{"formula": "CuAgAl", "sg": "I4mm", "xc": "DFT-r2SCAN", "permittivity at 633 nm (ε1)": -9.6, "permittivity at 633 nm (ε2)": 12}
{"formula": "orthorhombic In3CuPt2YGd2", "sg": "Amm2, #38", "xc": "DFT-r2SCAN", "energy of formation [eV/atom]": -0.92}
{"formula": "rhombohedral Sc3MnTl3S8", "sg": "R-3m, #166", "xc": "DFT-r2SCAN", "sizes of spin moments (with spin-orbit coupling, Mn) [μB]": 3.11}
{"formula": "tetragonal AlZnAgCu", "sg": "P4mm, #99", "xc": "DFT-r2SCAN", "interband ε2 (0.5 eV)": 42, "interband ε2 (0.75 eV)": 33, "interband ε2 (1 eV)": 12, "interband ε2 (1.25 eV)": 17, "interband ε2 (1.5 eV)": 27, "interband ε2 (2 eV)": 26}